| Compound | Symmetry | Case | Method | Remark | Result |
|---|---|---|---|---|---|
| trigonal Nb<sub>6</sub>Mn<sub>3</sub>O<sub>11</sub> | P-3m1 | neutral vacant O site (next to 4 Nb), 40-atom cell | PBEsol+DMFT | not the ground state | maximum long-time d-shell magnetic moment in the paramagnetic phase 4.813 μB; largest instantaneous d-shell moment m<sub>inst</sub> 4.833 μB |
| orthorhombic ZrMo<sub>2</sub>VS<sub>8</sub> | Imm2 | W at the Mo position, 1 in 4 | PBEsol+DMFT | - | maximum long-time d-shell magnetic moment in the paramagnetic phase 0.783 μB; largest instantaneous d-shell moment m<sub>inst</sub> 1.875 μB |
| TiIr2 | Cmmm | (010) surface, 5.9 Å film | PBEsol+DMFT | - | maximum long-time d-shell magnetic moment in the paramagnetic phase 0.073 μB; largest instantaneous d-shell moment m<sub>inst</sub> 1.568 μB; quasiparticle mass renormalization 1.046 |
| triclinic FePt<sub>2</sub>Sn<sub>4</sub> | P-1 | Ni at the Fe position, 1 in 4 | PBEsol+DMFT | - | maximum long-time d-shell magnetic moment in the paramagnetic phase 2.272 μB; largest instantaneous d-shell moment m<sub>inst</sub> 2.537 μB |
| tetragonal TaMnIrRh | I-4m2 | Cr at the Mn position, 1 in 8 | PBEsol+DMFT | - | maximum long-time d-shell magnetic moment in the paramagnetic phase 3.068 μB; largest instantaneous d-shell moment m<sub>inst</sub> 3.356 μB |
| Z-phase TaCrN | - | - | PBEsol+DMFT | - | maximum long-time d-shell magnetic moment in the paramagnetic phase 0.103 μB; largest instantaneous d-shell moment m<sub>inst</sub> 1.873 μB; quasiparticle mass renormalization 1.190 |
| (100) orthorhombic MoMn<sub>2</sub>B<sub>4</sub> surface | Immm | 7.5 Å film | PBEsol+DMFT | - | maximum long-time d-shell magnetic moment in the paramagnetic phase 2.821 μB; largest instantaneous d-shell moment m<sub>inst</sub> 3.139 μB |
| trigonal Sc<sub>3</sub>RuGa<sub>2</sub>Al<sub>3</sub> | P31m | - | PBEsol+DMFT | - | maximum long-time d-shell magnetic moment in the paramagnetic phase 0.050 μB; largest instantaneous d-shell moment m<sub>inst</sub> 1.421 μB |
| Zr2NbIn | P4/mmm | (110) surface, 5.0 Å film | PBEsol+DMFT | - | maximum long-time d-shell magnetic moment in the paramagnetic phase 0.171 μB; largest instantaneous d-shell moment m<sub>inst</sub> 1.783 μB; quasiparticle mass renormalization 1.050 |
| CoCuP | P4/nmm | - | PBEsol+DMFT | - | maximum long-time d-shell magnetic moment in the paramagnetic phase 0.147 μB; largest instantaneous d-shell moment m<sub>inst</sub> 1.376 μB; quasiparticle mass renormalization 1.274 |
| cubic FeCoNiAl | F-43m | Ir at the Co position, 1 in 8 | PBEsol+DMFT | - | maximum long-time d-shell magnetic moment in the paramagnetic phase 2.474 μB; largest instantaneous d-shell moment m<sub>inst</sub> 2.698 μB |
| (11-20) trigonal PbMn<sub>2</sub>O<sub>6</sub> surface | P-31m | 9.8 Å film | PBEsol+DMFT | not the ground state | maximum long-time d-shell magnetic moment in the paramagnetic phase 2.753 μB; largest instantaneous d-shell moment m<sub>inst</sub> 3.009 μB |
| hexagonal Bi<sub>2</sub>Si<sub>3</sub>O<sub>9</sub> | P6<sub>3</sub>/m | vanadium at the Bi position, 1 in 4 | PBEsol+DMFT | - | maximum long-time d-shell magnetic moment in the paramagnetic phase 1.964 μB; largest instantaneous d-shell moment m<sub>inst</sub> 2.135 μB |
| CoNi3Cu2 | P4mm | (110) surface, 3.5 Å film | PBEsol+DMFT | - | maximum long-time d-shell magnetic moment in the paramagnetic phase 1.649 μB; largest instantaneous d-shell moment m<sub>inst</sub> 1.872 μB |
| cubic CrIr<sub>3</sub> | Pm-3m | Ru at the Cr position, 1 in 8 | PBEsol+DMFT | - | maximum long-time d-shell magnetic moment in the paramagnetic phase 1.265 μB; largest instantaneous d-shell moment m<sub>inst</sub> 2.367 μB |
| Cr<sub>3</sub>Co | - | (001)-oriented film, about 8 Å thick ({110} on the underlying cubic axes), with Cu for the outermost Co | PBEsol+DMFT | - | maximum long-time d-shell magnetic moment in the paramagnetic phase 2.769 μB; largest instantaneous d-shell moment m<sub>inst</sub> 3.282 μB |
| (10-10) hexagonal ZrPdSi surface | P-62m | 5.7 Å film | PBEsol+DMFT | - | maximum long-time d-shell magnetic moment in the paramagnetic phase 0.027 μB; largest instantaneous d-shell moment m<sub>inst</sub> 0.810 μB; quasiparticle mass renormalization 1.008 |
| orthorhombic NiTi<sub>2</sub>O<sub>5</sub> | Cmcm | - | PBEsol+DMFT | - | maximum long-time d-shell magnetic moment in the paramagnetic phase 1.852 μB; largest instantaneous d-shell moment m<sub>inst</sub> 1.897 μB |
| (001) monoclinic Rh<sub>4</sub>Co surface | C2/m | 16.8 Å film | PBEsol+DMFT | - | maximum long-time d-shell magnetic moment in the paramagnetic phase 1.100 μB; largest instantaneous d-shell moment m<sub>inst</sub> 1.778 μB; quasiparticle mass renormalization 1.784 |
| tetragonal ordered NbMo<sub>1.5</sub>W<sub>0.5</sub>CrN<sub>2</sub> | I4mm | - | PBEsol+DMFT | - | maximum long-time d-shell magnetic moment in the paramagnetic phase 1.876 μB; largest instantaneous d-shell moment m<sub>inst</sub> 2.534 μB |
| Ni3Cu | C2/m | - | PBEsol+DMFT | - | maximum long-time d-shell magnetic moment in the paramagnetic phase 0.323 μB; largest instantaneous d-shell moment m<sub>inst</sub> 1.024 μB |
| monoclinic VH<sub>4</sub>O<sub>2</sub>Cl<sub>2</sub> | C2/m | - | PBEsol+DMFT | not the ground state | maximum long-time d-shell magnetic moment in the paramagnetic phase 2.968 μB; largest instantaneous d-shell moment m<sub>inst</sub> 3.036 μB |
| (110) tetragonal Mn<sub>2</sub>FeAl<sub>3</sub> surface | P4/mmm | 8.0 Å film | PBEsol+DMFT | - | maximum long-time d-shell magnetic moment in the paramagnetic phase 2.840 μB; largest instantaneous d-shell moment m<sub>inst</sub> 3.140 μB |
| trigonal CoAg | P-3m1 | - | PBEsol+DMFT | - | maximum long-time d-shell magnetic moment in the paramagnetic phase 1.537 μB; largest instantaneous d-shell moment m<sub>inst</sub> 1.846 μB |
| (100) tetragonal CaMnFeGe<sub>2</sub> surface | I-4m2 | 7.7 Å film | PBEsol+DMFT | - | maximum long-time d-shell magnetic moment in the paramagnetic phase 3.227 μB; largest instantaneous d-shell moment m<sub>inst</sub> 3.421 μB |
| (010) orthorhombic Y<sub>3</sub>RhPd<sub>2</sub>InSn<sub>2</sub> surface | Amm2 | 6.6 Å film | PBEsol+DMFT | - | maximum long-time d-shell magnetic moment in the paramagnetic phase 0.032 μB; largest instantaneous d-shell moment m<sub>inst</sub> 1.163 μB; quasiparticle mass renormalization 1.012 |
| tetragonal CaCuO<sub>2</sub> | P4/mmm | - | PBEsol+DMFT | - | maximum long-time d-shell magnetic moment in the paramagnetic phase 0.220 μB; largest instantaneous d-shell moment m<sub>inst</sub> 0.789 μB; quasiparticle mass renormalization 1.992 |
| Pd5Ag | P4/mmm | - | PBEsol+DMFT | - | maximum long-time d-shell magnetic moment in the paramagnetic phase 0.163 μB; largest instantaneous d-shell moment m<sub>inst</sub> 0.744 μB; quasiparticle mass renormalization 1.272 |
| (110) B2 RhZn surface | - | 10.5 Å film | PBEsol+DMFT | - | maximum long-time d-shell magnetic moment in the paramagnetic phase 0.146 μB; largest instantaneous d-shell moment m<sub>inst</sub> 1.084 μB; quasiparticle mass renormalization 1.236 |
| rhombohedral Mg<sub>2</sub>Ni<sub>3</sub>As | R-3m | neutral vacant Ni site, 24-atom cell | PBEsol+DMFT | - | maximum long-time d-shell magnetic moment in the paramagnetic phase 0.058 μB; largest instantaneous d-shell moment m<sub>inst</sub> 0.937 μB |
| Fe6Co3Pt4Ni3 | Cmmm | - | PBEsol+DMFT | - | maximum long-time d-shell magnetic moment in the paramagnetic phase 2.556 μB; largest instantaneous d-shell moment m<sub>inst</sub> 2.793 μB |
| trigonal Ti<sub>6</sub>NO<sub>2</sub> | P-31m | - | PBEsol+DMFT | - | maximum long-time d-shell magnetic moment in the paramagnetic phase 0.129 μB; largest instantaneous d-shell moment m<sub>inst</sub> 1.581 μB; quasiparticle mass renormalization 1.218 |